DFT results

1. Sn2GeSe3 in P-3m1: DFT (PBE) volume 26.1 Å³/atom